Simulation summary

When Fe on Ba's site in tetragonal BaTiO3 [P4mm] is calculated with r2SCAN with HSE06 band edges (remark: By its imaginary polar vibration the perfect crystal would distort at 0 K, and these numbers are for the undistorted form), the zero phonon line (electron capture at charge +2) is 2.17 eV, the relaxation energy (electron capture at charge +2) is 0.77 eV, the mean phonon energy (electron capture at charge +2) is 72 meV, the emission peak if radiative (electron capture at charge +2) is 1.41 eV and the emission width at 300 K (electron capture at charge +2) is 0.59 eV.
We ran r2SCAN with HSE06 band edges on Ce on Ga's site in GaAl3P4 [P-43m] (remark: further charges may be stable) and found that its zero phonon line (electron capture at charge +1) is 1.73 eV, its relaxation energy (electron capture at charge +1) is 0.20 eV, its mean phonon energy (electron capture at charge +1) is 44 meV, its emission peak if radiative (electron capture at charge +1) is 1.54 eV and its emission width at 300 K (electron capture at charge +1) is 0.26 eV.
When tungsten substituting for tantalum (W_Ta) in Ba2YTaO6 (barium yttrium tantalate) [Fm-3m, #225] is calculated with r2SCAN with HSE06 band edges (remark: further charges may be stable; The perfect crystal gains by a distortion that a defect or a carrier set off in another calculation, so it is probably unstable at 0 K, and these numbers are for the undistorted form), the zero phonon line (hole capture at charge 0) is 3.99 eV, the relaxation energy (hole capture at charge 0) is 0.98 eV, the mean phonon energy (hole capture at charge 0) is 84 meV, the emission peak if radiative (hole capture at charge 0) is 3.01 eV and the emission width at 300 K (hole capture at charge 0) is 0.70 eV.
We ran r2SCAN with HSE06 band edges on antisite tellurium on the germanium sublattice (Te_Ge) in BaGeTeO6 [P-6c2, #188] (remark: further charges may be stable) and found that its zero phonon line (hole capture at charge 0) is 3.02 eV.
We ran r2SCAN with HSE06 band edges on Sn on Bi's site in Bi3Al5O12 [Ia-3d] and found that its zero phonon line (hole capture at charge -1) is 2.18 eV, its relaxation energy (hole capture at charge -1) is 1.12 eV, its mean phonon energy (hole capture at charge -1) is 53 meV, its lower bound on the Huang Rhys factor (hole capture at charge -1) is 21.2, its classical barrier to nonradiative capture (hole capture at charge -1) is 0.25 eV and its emission peak if radiative (hole capture at charge -1) is 1.06 eV.
We ran r2SCAN+rVV10 with HSE06 band edges on antisite fluorine on the bismuth sublattice (F_Bi) in BaMgBiF [P4/nmm, #129] (remark: further charges may be stable) and found that its zero phonon line (hole capture at charge 0) is 0.77 eV, its relaxation energy (hole capture at charge 0) is 0.37 eV, its mean phonon energy (hole capture at charge 0) is 24 meV, its lower bound on the Huang Rhys factor (hole capture at charge 0) is 15.2, its classical barrier to nonradiative capture (hole capture at charge 0) is 0.11 eV and its emission peak if radiative (hole capture at charge 0) is 0.40 eV.
When niobium substituting for hafnium (Nb_Hf) in MgHf2O5 [Cmcm, #63] is calculated with r2SCAN with HSE06 band edges, the zero phonon line (hole capture at charge 0) is 4.31 eV, the relaxation energy (hole capture at charge 0) is 1.10 eV, the mean phonon energy (hole capture at charge 0) is 78 meV, the lower bound on the Huang Rhys factor (hole capture at charge 0) is 14.2, the classical barrier to nonradiative capture (hole capture at charge 0) is 2.35 eV and the emission peak if radiative (hole capture at charge 0) is 3.21 eV.
When gold substituting for silicon (Au_Si) in zincblende Ge0.5Si0.5 [F-43m, #216] is calculated with HSE06 hybrid DFT (remark: further charges may be stable), the zero phonon line (hole capture at charge -1) is 0.58 eV, the relaxation energy (hole capture at charge -1) is 0.12 eV, the mean phonon energy (hole capture at charge -1) is 29 meV, the emission peak if radiative (hole capture at charge -1) is 0.45 eV and the emission width at 300 K (hole capture at charge -1) is 0.20 eV.